According to r²SCAN+D3(BJ), orthorhombic C₄H₆Te₂ (#43) has a volume of 15.5 Å^3/atom.
At the DFT-PBEsol level, tetragonal Be1 Cu1 Se2 (#122) ([110] axis strained uniaxially by +1%) shows a volume of 18.4 Å^3/atom.
According to DFT-PBEsol, chalcopyrite magnesium silicon nitride ((001) plane strained biaxially by -2.4%) has a volume of 10.5 Å^3/atom.
According to DFT-r2SCAN, Ta5CN4 (R-3m) has a volume of 10.8 Å^3/atom.
According to SCAN+rVV10, trigonal Ga6 N1 P5 (#156) has a volume of 18.6 Å^3/atom.
According to MACE-MPA-0 (machine-learned potential), hexagonal Cu2 Ga1 O4 V1 (#187) has a volume of 11.7 Å^3/atom.
According to PET-OMat-S (machine-learned potential), Ru2NiCu5 (C2/m) (at 5 GPa) has a volume of 12.1 Å^3/atom.
At the DFT-PBEsol level, YTi3N4 (P63/mmc) shows a volume of 10.3 Å^3/atom.